Calculated properties

When Hf₂Ag [I4/mmm, No. 139] (+3% biaxial strain in (001), no Poisson relaxation) is calculated with AM05, the lowest zone-center optical phonon frequency (negative if imaginary) is 105.0 1/cm.
When rock salt TiN (biaxial ε∥ = -1%, (001) plane) is calculated with MEAM (force field), the lowest zone-center optical phonon frequency (negative if imaginary) is 446.1 1/cm.
When CdHgBe2S4 [P3m1] (+1.5% uniaxial strain along [0001]) is calculated with DFT-PBEsol, the lowest zone-center optical phonon frequency (negative if imaginary) is 25.89 1/cm.
When NiAs-type SnCu ([0001] axis strained uniaxially by +0.5%) is calculated with PET-MAD-S 1.6 (machine-learned potential), the lowest zone-center optical phonon frequency (negative if imaginary) is 100.2 1/cm.
When MgCdNF [P3m1, No. 156] (biaxial ε∥ = +3%, (0001) plane) is calculated with PET-OMat-S (machine-learned potential), the lowest zone-center optical phonon frequency (negative if imaginary) is 80.51 1/cm.
When CsBiF₆ [R3̄, No. 148] (biaxial ε∥ = +1%, (0001) plane) is calculated with DFT-PBE, the lowest zone-center optical phonon frequency (negative if imaginary) is 36.36 1/cm, the one-third of the trace of the high-frequency dielectric tensor is 2.171, the directionally averaged long-wavelength refractive index is 1.473 and the birefringence Δn (ne − no) is 0.015.
When In2GaAlSe6 [P-6m2] is calculated with DFT-PBE, the lowest zone-center optical phonon frequency (negative if imaginary) is -143.3 1/cm.
We ran PET-MAD-S 1.6 (machine-learned potential) on B2 W₀.₅Mo₀.₅ and found that its lowest zone-center optical phonon frequency (negative if imaginary) is 175.4 1/cm.
We ran DFT-PBEsol on ordered BaZr₀.₅Ti₀.₅O₃ [P4mm, No. 99] (+3% biaxial strain in (001), no Poisson relaxation) and found that its lowest zone-center optical phonon frequency (negative if imaginary) is -94.87 1/cm, its one-third of the trace of the high-frequency dielectric tensor is 5.349, its directionally averaged long-wavelength refractive index is 2.313 and its birefringence Δn (ne − no) is -0.088.
When Sn6S3Se2Te [P4/mmm] is calculated with PET-MAD-S 1.6 (machine-learned potential), the lowest zone-center optical phonon frequency (negative if imaginary) is -122.4 1/cm.
We ran GFN1-xTB (tight binding) on Ga₅N₄Sb [I4̄m2, No. 119] (remark: doubtful: it relaxed to a cell whose proportions differ from the given one's by over 8%) and found that its lowest zone-center optical phonon frequency (negative if imaginary) is 29.68 1/cm.
We ran DFT-PBE on PtAuSn2 [P-3m1] and found that its lowest zone-center optical phonon frequency (negative if imaginary) is 50.94 1/cm.
When CsRbClI [P4mm] is calculated with optB88-vdW, the lowest zone-center optical phonon frequency (negative if imaginary) is 16.76 1/cm.
We ran PET-OMat-S (machine-learned potential) on ScV₂CoH₆ [Amm2, No. 38] and found that its lowest zone-center optical phonon frequency (negative if imaginary) is -384.4 1/cm.
We ran MACE-MPA-0+D3(BJ) (machine-learned potential) on CdZnO2 [P3m1] (-1% biaxial strain in the (0001) plane) and found that its lowest zone-center optical phonon frequency (negative if imaginary) is 59.41 1/cm.
We ran PET-OMAD-S+D3(BJ) (machine-learned potential) on CuAu-ordered In₀.₅Ga₀.₅P [P4̄m2, No. 115] and found that its lowest zone-center optical phonon frequency (negative if imaginary) is 67.17 1/cm.
When ScGa₃O₆ [P3̄m1, No. 164] is calculated with MACE-MPA-0 (machine-learned potential), the lowest zone-center optical phonon frequency (negative if imaginary) is 93.70 1/cm.
We ran PW91 on TiO2 [P3221] (+1.6% biaxial strain in the (0001) plane) and found that its lowest zone-center optical phonon frequency (negative if imaginary) is 40.89 1/cm.
We ran GFN1-xTB (tight binding) on Ga2PAs [P3m1] (-1% biaxial strain in the (10-10) plane) and found that its lowest zone-center optical phonon frequency (negative if imaginary) is 56.98 1/cm.
When Li₂AuGa [F4̄3m, No. 216] (10 GPa) is calculated with DFT-r2SCAN, the lowest zone-center optical phonon frequency (negative if imaginary) is 168.0 1/cm.
We ran PET-OMat-S (machine-learned potential) on Mg₆Zn₂AlN [P4/mmm, No. 123] and found that its lowest zone-center optical phonon frequency (negative if imaginary) is -155.3 1/cm.
When 2H-Si₀.₅Ge₀.₅ ([0001] axis strained uniaxially by -3.6%) is calculated with Tersoff (force field), the lowest zone-center optical phonon frequency (negative if imaginary) is 117.1 1/cm.
When Au₄AgIn₂Sn [Pmm2, No. 25] is calculated with PET-OMat-S (machine-learned potential), the lowest zone-center optical phonon frequency (negative if imaginary) is 10.04 1/cm.
We ran DFT-PBEsol on rock salt CsI (biaxial ε∥ = +3%, (001) plane) and found that its lowest zone-center optical phonon frequency (negative if imaginary) is 46.67 1/cm.